amorphous MoO3 with 4.1 OH/nm² (model of the native oxide on Mo), reaction [C5H4N]H* + MoCl5 → [C5H4N]MoCl4* + HCl at a full inhibitor layer of pyridine (bound by pyridine → C5H4N* + H*; 2.0 per nm²), simulation cell cross-section 1.46 nm² | rev-vdW-DF2//r²SCAN+rVV10 (remark: not checked against measurements; a structure isn't fully relaxed; its electronic state is in doubt; may be too low, as electrons probably enter the slab's coarsely sampled conduction band; one patch of a glass that a learned potential made) | reaction energy (from the separated reactants to the adsorbed products) -1.23 eV
OH-terminated amorphous HfO2 (6.7 OH nm⁻²), reaction [C6H6N]* + Hf(OiPr)4 → OiPr* + [C6H6N]Hf(OiPr)3 (Hf(OiPr)4 = tetraisopropoxohafnium) at a full inhibitor layer of aniline (bound by aniline + OH* → C6H6N* + H2O; 4.2 per nm²), less one molecule per cell,, simulation cell cross-section 1.19 nm² | rev-vdW-DF2//r²SCAN+rVV10 (remark: not checked against measurements; one patch of a glass that a learned potential made; the separated products may be too high) | reaction energy (from the separated reactants to the separated products) 0.22 eV
amorphous Si3N4 bearing 4.3 fluorine atoms and 4.3 NH groups per square nanometer, reaction F* + Hf(OtBu)4 → OtBu* + HfF(OtBu)3 (Hf(OtBu)4 = tetrakis(tert-butoxo)hafnium), simulation cell cross-section 1.16 nm² | r²SCAN+rVV10 (remark: not checked against measurements; its edge-sharing tetrahedra may be unusually reactive; one patch of a glass that a learned potential made; the slab has a lower form) | reaction energy (from the separated reactants to the adsorbed products) -1.72 eV | reaction energy (from the separated reactants to the separated products) -0.30 eV | desorption energy of the gaseous product 1.42 eV
TiN(100) (clean surface), reaction Ru(tmm)(CO)3 → Ru(tmm)(CO)2* + CO* (Ru(tmm)(CO)3 = tricarbonyl(trimethylenemethane)ruthenium) at a full inhibitor layer of 2,2,6,6-tetramethyl-3,5-heptanedione (enol) (bound by Hthd → C11H19O2* + ½ H2; 1.7 per nm²), simulation cell cross-section 1.78 nm² | rev-vdW-DF2//r²SCAN+rVV10 (remark: not checked against measurements) | reaction energy (from the separated reactants to the adsorbed products) 0.45 eV
amorphous SiO2 with 4.1 F per nm², reaction F* + Hf(MeCp)2Me(OMe) → OMe* + Hf(MeCp)2MeF (Hf(MeCp)2Me(OMe) = methoxo(methyl)bis(methylcyclopentadienyl)hafnium), 1.45 nm² cell | optB88-vdW//r²SCAN+rVV10 (remark: not checked against measurements; one patch of a glass that a learned potential made; the slab has a lower form) | reaction energy (from the separated reactants to the adsorbed products) -1.10 eV | reaction energy (from the separated reactants to the separated products) -0.26 eV | desorption energy of the gaseous product 0.84 eV
bare ruthenium(0001), reaction Ru(tmm)(CO)3 → C7H5O3Ru* + H* (by C-H scission; Ru(tmm)(CO)3 = tricarbonyl(trimethylenemethane)ruthenium) at a full inhibitor layer of FC6H4NH2 (bound by FC6H4NH2 → C6H5NF* + ½ H2; 2.5 per nm²), less one molecule per cell,, simulation cell cross-section 1.57 nm² | r²SCAN+rVV10 (remark: not checked against measurements) | reaction energy (from the separated reactants to the adsorbed products) -2.06 eV
bare Cu(111), reaction MoO2(acac)2 → MoO2(acac)* + acac* (MoO2(acac)2 = bis(acetylacetonato)dioxomolybdenum), 1.48 nm² cell | optB88-vdW//r²SCAN+rVV10 (remark: not checked against measurements) | reaction energy (from the separated reactants to the adsorbed products, with the surface annealed) -1.01 eV
amorphous Al2O3 with 7.2 OH per nm², reaction O-H* + MoO2Cl2 → O-MoO2Cl* + HCl at a full inhibitor layer of octylphosphonic acid (bound by OctPO3H2 → OctPO3H2*; 4.5 per nm²), 1.11 nm² cell | rev-vdW-DF2//r²SCAN+rVV10 (remark: not checked against measurements; one patch of a glass that a learned potential made; the reference layer relaxed to a lower form; the slab has a lower form) | reaction energy (from the separated reactants to the separated products) 2.29 eV
(0001) surface of cobalt with all fcc hollow sites occupied by hydrogen atoms, reaction MoCl5 → MoCl4* + Cl*, simulation cell cross-section 0.84 nm² | r²SCAN+rVV10 (remark: not checked against measurements; a product has no bond to the surface, and might desorb) | reaction energy (from the separated reactants to the adsorbed products) -0.27 eV
w-CoO(0001) with a bridging OH density of 5.7 × 10¹⁴ cm⁻² (Co native oxide model), reaction O-H* + Hf(NMe2)4 → O-Hf(NMe2)3* + HNMe2 (Hf(NMe2)4 = tetrakis(dimethylamido)hafnium) at a full inhibitor layer of (dimethylamino)trimethylsilane (bound by SiMe3(NMe2) + H* → SiC3H9* + C2H7N; 2.8 per nm²), simulation cell cross-section 1.40 nm² | r²SCAN+rVV10 (remark: not checked against measurements; a product has no bond to the surface, and might desorb; a surface atom is drawn up, over an unknown barrier) | reaction energy (from the separated reactants to the adsorbed products) 1.19 eV | reaction energy (from the separated reactants to the separated products) 1.74 eV